Calculated properties

[r²SCAN] rutile GeO2 (P42/mnm) with Ta on 2.08% of the Ge sites (7.5×10²⁰ cm⁻³), periodic array of neutral dopants, at the undoped r2SCAN lattice, no spin-orbit coupling (remark: not checked against measurements; dopant states pin the Fermi level, so the carrier count is an estimate): band center of the lowest minority-spin Ta d-derived CB state above the valence-band maximum = 4.53 eV, bottom edge of the lowest Ta d level (minority spin) in the CB relative to the VBM = 4.29 eV, top of the lowest Ta d level for minority spin inside the conduction band, VBM-referenced = 4.72 eV, percent occupancy of the lowest minority-spin Ta d resonant level in the conduction band = 0.0 %, Ta site-projected fraction of the lowest minority-channel Ta d-like CB state = 53 %